Computed values

According to HSE06 hybrid DFT, AuAgIn (space group P4/nmm, No. 129) has a density of states within about 0.2 eV of the Fermi energy of 0.275 states/eV per atom.
At the MACE-MPA-0 (machine-learned potential) level, a Br atom occupying an O lattice site (BrO) in corundum-type Ga₂O₃ (sublattice concentration 1/24) shows a substitution energy of 5.06 eV.
At the r2SCAN+rVV10 level, Sb substituting for Te in a sheet of HfZrS2Te2 (12.5% Sb) shows a vacuum work function of 5.41 eV.
According to HISS, a Ge atom occupying a C lattice site (GeC) in tetragonal YC₂ (space group I4/mmm, No. 139) (sublattice concentration 1/16) has a density of states within about 0.4 eV of the Fermi energy of 0.219 states/eV per atom.
At the DFT (PBEsol) level, the (101̄1) Au surface (t_film = 12.1 Å) (remark: doubtful) shows a vacuum work function of 5.24 eV. Experiment gives Au (Fm-3m) a work function of 5.1 eV (approximate value).
According to HSE06 hybrid DFT, a neutral Ni-on-Mn antisite defect (NiMn) in Ac₂MnNiO₆ (space group C2/m, No. 12) (40-atom supercell) has a calculated widest band gap in the vicinity of the Fermi level of 1.156 eV, a calculated energy of the lowest unoccupied state relative to the highest occupied state of 1.156 eV, a total spin magnetic moment of the cell of 17 μB and a largest local spin magnetic moment μ_spin of 3.106 μB.
At the DFT-LDA level, a P atom occupying a S lattice site (PS) in ordered GaSe₀.₅S₀.₅ (space group R3m, No. 160) (sublattice concentration 1/7) (remark: doubtful: it includes the strain energy of another functional's geometry) shows a substitution energy of 1.65 eV.
At the DFT (PBEsol) level, Au₈Zn₂Sn (space group C2/m, No. 12) shows a unit cell dimension a of 14.67 Å, a b-axis length of 4.000 Å, a lattice parameter c of 6.655 Å, a crystallographic density Dx of 16.19 g cm⁻³, an average nearest-neighbor distance ⟨dNN⟩ of 2.713 Å and an angle between the a and c axes of the conventional cell of 106.5 deg.
According to rev-vdW-DF2, the (112̄0) SrCu₂Sn surface (space group P6₃/mmc, No. 194) (t_film = 8.8 Å) has a vacuum work function of 3.79 eV.
At the DFT-LDA level, Ti6TeSe (space group Pm-3) (remark: doubtful: it includes the strain energy of another functional's geometry) shows a mixing enthalpy with respect to Pm3̄n Ti₃Te and Pm3̄n Ti₃Se of 17.30 meV per atom.
At the r2SCAN+rVV10 level, the (100) CdNiF₄ surface (space group Cmmm, No. 65) (t_film = 10.4 Å) shows an E_vac − E_CBM of 5.73 eV.
At the DFT (PBEsol) level, In2GaNSb2 (space group P3m1) shows a cell volume per atom of 25.6 Å^3/atom.
At the r2SCAN meta-GGA level, Be₆Hg₂MgZn₃Te₁₂ (space group Cm, No. 8) shows a cell volume per atom of 27.0 Å^3/atom.
According to DFT (PBEsol), the (010) Ag₂GeSbS₄ surface (space group Pmn2₁, No. 31) (t_film = 12.0 Å) (remark: doubtful) has a vacuum work function of 4.93 eV.
According to HSE06 hybrid DFT, the (100) YAu₃Ga₂ surface (space group C2/m, No. 12) (t_film = 15.2 Å) has a vacuum work function of 4.50 eV.
According to DFT (PBEsol), Si substituting for C (site 1 of 2) in Hf4C3O (space group Cmmm) (1 in 12) has a density of states within about 0.4 eV of the Fermi energy of 0.238 states/eV per atom.
At the r2SCAN meta-GGA level, In substituting for Ge in CoTl2GeO6 (space group R3) (1 in 4) shows a unit cell dimension a of 5.427 Å, a lattice parameter c of 13.75 Å, an average distance from the dopant site to its 6 nearest neighbors of 2.149 Å and a relative change in volume per atom of 2.804 %.
At the DFT (PBEsol) level, RhCoAl2 (space group Fm-3m) (remark: without LO-TO splitting) shows a maximum zone-center phonon frequency (no LO-TO splitting) of 350 1/cm.
According to r2SCAN meta-GGA, a Pd atom occupying a Sn lattice site (Pd_Sn) in A15 V₃Sn (space group Pm3̄n, No. 223) (sublattice concentration 1/8) has a unit cell dimension a of 4.916 Å, an average distance from the dopant site to its 12 nearest neighbors of 2.703 Å and a relative change in volume per atom of -1.176 %.
At the EAM (force field) level, Ni₂Cu₃Al₃ (space group P6̄2m, No. 189) shows a lowest zone-centre optic mode frequency (negative when imaginary) of 56.11 1/cm.
According to MACE-MPA-0 (machine-learned potential), the (100) surface of In4GaAs4Sb (space group I-4m2) (6.5 Å film) has an E_surf of 0.47 J/m^2.
At the DFT (PBEsol) level, CoNiIn₆ (space group Pmn2₁, No. 31) shows a mixing enthalpy with respect to P42/mnm CoIn₃ and P42/mnm NiIn₃ of 1.853 meV per atom.
At the HISS level, a (110) film of Co2AlSi (about 8 Å thick (on the ordered crystal's own axes), with In for the outermost Al) shows a net magnetization of 0.51 Bohr magnetons per atom.
According to r2SCAN meta-GGA, the (101̄1) IrPt₃Ni₃ surface (space group R3̄, No. 148) (t_film = 11.0 Å) has an E_surf of 2.24 J/m^2.